platinum (Pt) (Fm-3m, no. 225), free-standing (111) nanofilm (thickness 2.26 nm), 10 monolayers by GGA-PBEsol -> relaxed interlayer spacing d_1,2 (layers numbered from the top) 2.276 angstrom, relaxed interlayer spacing d_2,3 (layers numbered from the top) 2.248 angstrom, relaxed interlayer spacing d_3,4 (layers numbered from the top) 2.252 angstrom